PBE0@PBE predicts that a sheet of ordered In0.5Ga0.5S (at the lattice parameters of InGaSe2) (remark: doubtful) has an electron affinity χ of 4.47 eV.
PBE predicts that a sheet of InSbS3 (remark: doubtful) has an electron affinity χ of 4.83 eV.
PBEsol predicts that a sheet of AsP (+1.5% biaxial strain in its plane) has an electron affinity χ of 3.92 eV.
RPBE gives a sheet of AuCl an electron affinity χ of 3.19 eV.